Crystal & Space group & System & Theory & Remark & Result & experimental value \\
\hline
NbCrAlC & P63mc & Cl_C, site fraction 1/8 & GGA-PBE & doubtful: it includes the strain energy of another functional's geometry & ΔE_sub 2.98 eV & - \\
Bi3SbSeTe5 & - & neutral Se_Bi (site 1 of 3) in a sheet, supercell size: 20 atoms & WC & doubtful & vacuum work function 5.17 eV & - \\
HfN & P63/mmc & (10-10) surface, 10.9 Å film & WC & - & vacuum work function 3.83 eV & HfN (Fm-3m): work function 3.7 eV \\
β-Si3N4 & P63/m & (0001) surface, 7.3 Å film & SCAN & - & ionization energy 6.02 eV & - \\
SnSi7C8 & Pm & neutral C_Si (site 5 of 7), pure-element reservoirs, 32-atom supercell & vdW-DF2 & doubtful: it includes the strain energy of another functional's geometry & ΔE_f 3.12 eV & - \\
Mg4HfTiO8 & C2/m & neutral H_i, supercell size: 28 atoms & GGA-PBEsol & doubtful & calculated largest spacing between adjacent energy levels near the Fermi level 3.221 eV & - \\
Zr2TiWSi8 & C222 & - & SCAN & - & near-Fermi-level density of states (DOS, window half-width ≈ 0.4 eV) 0.290 states/eV per atom & - \\
Li3AgPCl & R3m & (11-20) surface, 7.1 Å film & WC & - & conduction band minimum below the vacuum level 2.63 eV & - \\
SnGe & Fmmm & ε_biaxial = +3%, strain plane (001) & GGA-PBE & - & unit cell dimension a 5.647 Å; lattice constant b 6.284 Å; c-axis length 11.22 Å & - \\
WSeTe & - & sheet & r²SCAN & doubtful & ionization energy 4.76 eV & - \\
TaNbP2 & Imm2 & Hf_Ta, 20% Hf substitution & LDA & - & calculated energy separation between the highest filled and lowest empty states 0.000 eV & - \\
NaCu2 & Fd-3m & Cd_Cu, site fraction 1/16 & GGA-PBEsol & - & near-Fermi-level density of states (DOS, window half-width ≈ 0.4 eV) 0.290 states/eV per atom & - \\